H-covered Si(001)-2×1, reaction GeCl2(g) + H* → GeHCl2* (insertion in a surface bond) at a surface Si atom, 2.36 nm² cell by transition-state theory on r2SCAN+rVV10 (remark: not checked against measurements) => log10 reaction rate (s⁻¹ per free site, from the gas, 1 Torr, 400 °C) -3.2, log10 reaction rate (s⁻¹ per free site, from the gas, 1 Torr, 600 °C) -2.1, log10 reaction rate (s⁻¹ per free site, from the gas, 1 Torr, 800 °C) -1.4, log10 reaction rate (s⁻¹ per free site, from the gas, 1 Torr, 1000 °C) -0.9, base-10 log of the elementary-step rate constant, in s⁻¹, from the adsorbed initial state at 400 °C 4.1, base-10 log of the elementary-step rate constant, in s⁻¹, from the adsorbed initial state at 600 °C 6.0
α-cristobalite SiO₂(101) with a surface F concentration of 4.9 × 10¹⁴ atoms/cm², etch step (*O)2SiF2 + HF(g) → (*O)SiF3 + *OH (HF breaking the Si-O back bond; once the site has reacted with 1 HF), computational cell spanning 1.63 nm² in the surface plane by transition-state theory on rev-vdW-DF2//r2SCAN+rVV10 (remark: r2SCAN+rVV10 missed its lab check on barriers) => log10 reaction rate (s⁻¹ per free site, from gas, 1 Torr, 25 °C) -11.2, log10 reaction rate (s⁻¹ per free site, from gas, 1 Torr, 250 °C) -5.5, log10 reaction rate (s⁻¹ per free site, from gas, 1 Torr, 600 °C) -2.3, log base 10 of the per-second reaction rate constant of the adsorbed species at 25 °C -4.6, log base 10 of the per-second reaction rate constant of the adsorbed species at 250 °C 2.2